First-principles data

| Crystal | Space group | Theory | Remark | Energy of mixing from In4AlSb5 and In4AlAs5 in the I-4 structure [meV/atom] |
|---|---|---|---|---|
| In4AlSb2As3 | C2 | r²SCAN | doubtful: it includes the strain energy of another functional's geometry | 15.72 |